Computed values

| crystal | space group | system | functional | remark | result |
|---|---|---|---|---|---|
| β-Sn | I41/amd | +1% biaxial strain in the (001) plane | revTPSS | - | near-Fermi-level density of states (DOS, window half-width ≈ 0.2 eV) 0.468 states/eV per atom; Fermi velocity averaged over the Fermi surface 13.02 10⁵ m/s |
| Ti3MoRuCo | P4mm, no. 99 | -0.5% biaxial strain in the (001) plane | RPBE | - | near-Fermi-level density of states (DOS, window half-width ≈ 0.2 eV) 0.749 states/eV per atom; DOS spin polarization near EF -4.40 %; maximum local spin moment 0.591 μB |
| MgCNi3 | Pm-3m, no. 221 | -1.6% biaxial strain in the (001) plane | SCAN | - | near-Fermi-level density of states (DOS, window half-width ≈ 0.2 eV) 0.826 states/eV per atom |
| Fe2PCl | P4mm, no. 99 | +2% uniaxial strain along [110] | r²SCAN+rVV10 | - | near-Fermi-level density of states (DOS, window half-width ≈ 0.2 eV) 0.552 states/eV per atom; Fermi velocity averaged over the Fermi surface 3.107 10⁵ m/s; DOS spin polarization near EF -2.20 %; maximum local spin moment 2.639 μB |
| Pb2BiTaO6 | P4/mmm, no. 123 | - | SCAN | doubtful | near-Fermi-level density of states (DOS, window half-width ≈ 0.2 eV) 0.173 states/eV per atom |
| BP | Fm-3m, no. 225 | - | r²SCAN | - | near-Fermi-level density of states (DOS, window half-width ≈ 0.2 eV) 0.340 states/eV per atom; Fermi velocity averaged over the Fermi surface 12.08 10⁵ m/s |
| RuCo2Si6 | P-3m1 | +1.5% uniaxial strain along [0001] | PBEsol | - | near-Fermi-level density of states (DOS, window half-width ≈ 0.2 eV) 0.344 states/eV per atom; strain energy per atom 1.704 meV atom⁻¹; σ (uniaxial, tension positive) 2.510 GPa |
| Co3Cu2 | P-3m1, no. 164 | - | PBEsol | - | near-Fermi-level density of states (DOS, window half-width ≈ 0.2 eV) 0.696 states/eV per atom; DOS spin polarization near EF -50.26 %; maximum local spin moment 1.564 μB |